{"formula": "ScPd₄As₂", "sg": "P4₂/mnm, tetragonal", "xc": "r2SCAN meta-GGA", "energy of formation [eV/atom]": -0.65}
{"formula": "ZrIr", "sg": "P2₁/m, monoclinic", "case": "neutral Ir antisite on the Zr site (14-fold site), 32-atom supercell", "xc": "DFT (PBEsol)", "density of states within about 0.4 eV of the Fermi level [states/eV per atom]": 0.555}